Computed values

Crystal & Case & Method & Remark & Result \\
\hline
reaction Ni(tmeda)Cl* + Al(CH3)3Cl* → Ni(tmeda)(CH3)Cl* + Al(CH3)2Cl* on Al/Ni-terminated NiAl(110) & tmeda: tetramethylethylenediamine & harmonic transition-state theory on r2SCAN+rVV10//rev-vdW-DF2 & the same calculation in rev-vdW-DF2 missed its lab check on barriers; a bond is so stretched that an adsorbate may be little more than its pieces; only an estimate, as no saddle converged; further bonds break past the saddle & log₁₀(k_−1/s⁻¹), reverse step, per site with θ = 1 for each reacting adsorbate, T = 300 °C 5.0 \\
SiI3CH3* dissociation to CH3* and SiI3* on the silicon-terminated hexagonal MoSi2(10-11) surface & - & harmonic transition-state theory on RPBE//rev-vdW-DF2 & the surface itself rearranges; an adsorbate has partly split & log₁₀(k_−1/s⁻¹), reverse step, per site with θ = 1 for each reacting adsorbate, T = 300 °C -3.0 \\
*CH3CH2I → *CH3CHI + *H on Ir(111) predosed with iodine to 4.8 atoms nm⁻² & 1.03 nm² cell & harmonic transition-state theory on r2SCAN+rVV10//rev-vdW-DF2 & the same calculation in rev-vdW-DF2 missed its lab check on clean surfaces' barriers; an adsorbed state may be short-lived & log₁₀(k_−1/s⁻¹), reverse step, per site with θ = 1 for each reacting adsorbate, T = 300 °C 5.5 \\
reaction AlCpI2* → AlCpI* + I* on Al/Cu-terminated η2-CuAl(001) (axes b < c < a) & - & harmonic transition-state theory on r2SCAN+rVV10//rev-vdW-DF2 & the same calculation in rev-vdW-DF2 missed its lab check on barriers; an adsorbate has partly split; the barrier may be too low, as DFT didn't follow the whole path & log₁₀(k_−1/s⁻¹), reverse step, per site with θ = 1 for each reacting adsorbate, T = 300 °C 12.3 \\
SiH3Cl* → SiH3* + Cl* on Si-terminated PtSi(011) (b < a < c) with 15.8 Si nm⁻² preadsorbed & 1.58 nm² cell & harmonic transition-state theory on RPBE//rev-vdW-DF2 & the surface itself rearranges; the layer rearranges into a lower form than its reference; the search may have missed a lower arrangement of the layer & log₁₀(k_−1/s⁻¹), reverse step, per site with θ = 1 for each reacting adsorbate, T = 300 °C -3.1 \\
TiCl* → Ti* + Cl* on the Si,Ti-terminated (0001) face of Ti5Si3 & - & harmonic transition-state theory on RPBE//rev-vdW-DF2 & the program warned about an electronic state & log₁₀(k_−1/s⁻¹), reverse step, per site with θ = 1 for each reacting adsorbate, T = 300 °C 6.7 \\
dissociation of adsorbed Mo(NH)(PF3) into adsorbed MoN(PF3) and H on Mo/N-terminated β-Mo2N(001) & - & harmonic transition-state theory on r2SCAN+rVV10//rev-vdW-DF2 & the same calculation in rev-vdW-DF2 missed its lab check on barriers; a ligand is bound by another atom than usual & log₁₀(k_−1/s⁻¹), reverse step, per site with θ = 1 for each reacting adsorbate, T = 300 °C 3.3 \\
dissociation of Al(Me-amd)(CH3)2* into Al(CH3)2* and Me-amd* on Co(0001) & Me-amd: N,N'-dimethylacetamidinate & harmonic transition-state theory on RPBE//rev-vdW-DF2 & - & log₁₀(k_−1/s⁻¹), reverse step, per site with θ = 1 for each reacting adsorbate, T = 300 °C 10.2; log10 of the reactive sticking coefficient at 300 °C -15.3 \\
elementary step SiI3OCH(CH3)2* → CH3CH(CH3)O* + SiI3* over Si/Ti-terminated C54-TiSi2(131) with lattice axes ordered a < b < c & - & harmonic transition-state theory on r2SCAN+rVV10//rev-vdW-DF2 & the same calculation in rev-vdW-DF2 missed its lab check on barriers; it probably has a faster way to split & log₁₀(k_−1/s⁻¹), reverse step, per site with θ = 1 for each reacting adsorbate, T = 300 °C -1.2; log10 of the reactive sticking coefficient at 300 °C 0.0 \\
splitting of surface-bound HI into hydrogen and iodine adatoms on the (111) face of rhodium already carrying 9.9 CO per square nanometer & 1.01 nm² cell & harmonic transition-state theory on optB88-vdW//rev-vdW-DF2 & the same calculation in rev-vdW-DF2 missed its lab check on clean surfaces' barriers & log₁₀(k_−1/s⁻¹), reverse step, per site with θ = 1 for each reacting adsorbate, T = 300 °C -0.1 \\
elementary step H2* → 2 H* on the Al-terminated (110) surface of Al3Ti bearing 11.4 preadsorbed Cl per nm² & 1.4 nm² cell & harmonic transition-state theory on rev-vdW-DF2 & this method missed its lab check on clean surfaces' barriers; the surface itself rearranges; the layer rearranges into a lower form than its reference; an adsorbed state may be short-lived; the layer has a lower arrangement that the search missed; the barrier may be far too high, as the path may not begin at the reactant's lowest pose; may include a further rebuilding of the surface; a lower path may have been missed; DFT didn't follow the whole path & log₁₀(k_−1/s⁻¹), reverse step, per site with θ = 1 for each reacting adsorbate, T = 300 °C 3.9 \\
the reaction Al(CH3)3* + WOF4* → Al(CH3)3F* + WOF3* on W(110) & - & harmonic transition-state theory on RPBE//rev-vdW-DF2 & a pose with a barely broken bond is lower; further bonds break past the saddle & log₁₀(k_−1/s⁻¹), reverse step, per site with θ = 1 for each reacting adsorbate, T = 300 °C 2.9 \\